Calculated properties

r2SCAN+rVV10 gives the reaction HfCp2Me2 → Hf(C5H5)2Me* + Me* (HfCp2Me2 = bis(cyclopentadienyl)dimethylhafnium) at a full inhibitor layer of trimethoxy(propyl)silane (bound by Si(nPr)(OMe)3 → SiC5H13O2* + CH2O* + ½ H2; 2.0 per nm²) on bare W(110) (1.48 nm² cell) (remark: an unconfirmed saddle; the inhibitors move aside, over an unknown barrier) a Bader charge of the reacting W atom at the transition state of -0.02 e, a Bader charge of the reacting Hf atom at the transition state of 2.01 e and a Bader charge of the reacting C atom at the transition state of -0.41 e.